Simulation summary

According to transition-state theory on optB88-vdW//r2SCAN+rVV10 (no better than guessing on published processes), the initial uptake of WCl5 after the inhibitor bis(dimethylamino)dimethylsilane (100 Pa; a layer with a one-molecule gap in each cell wherever it stays) on pristine W(110) compared with an amorphous Si3N4 surface carrying 4.3 NH2 and 4.3 NH groups per nm² (precursor at 10 Pa) (remark: r2SCAN+rVV10 missed its lab check on sticking probabilities; first steps on ideal surfaces, not a film's selectivity; one patch of a glass that a learned potential made; the slab has a lower form; this approach missed its lab check on selectivity; uptake on W(110) may be too high) has a log10 of the uptake rate on W(110) over that on Si3N4 (250 °C) of 0.0, a log10 of the uptake rate on W(110) over that on Si3N4 (400 °C) of 0.0 and a log10 of the uptake rate on W(110) over that on Si3N4 (550 °C) of 0.0.